Simulation summary

Formula, Space group, Functional, Remark, ΔE_f [eV atom⁻¹]
CaScCu₂Ge₂, P-3m1, DFT (LDA), doubtful: it includes the strain energy of another functional's geometry, -0.61